Computed values

## Ni2Al3 (P-3m1), F migration by the interstitial mechanism, in the fastest direction, within the (001) plane, under 1 bar each of HF and H2, as if the solution stayed dilute and no compound formed
PBEsol + harmonic transition-state theory on rescaled r2SCAN geometries and vibrations results
remark: not checked against measurements; the barrier within one plane is at rougher settings; one saddle of the network is mostly a move of host atoms, with an assumed prefactor; one hop wasn't confirmed by a DFT saddle, so a barrier may be higher; reaching this path from the most stable site may cost more
log10 of the permeability in atoms/(m s) (100 °C): 0.8
log10 of the permeability in atoms/(m s) (400 °C): 8.3
log10 of the permeability in atoms/(m s) (800 °C): 11.9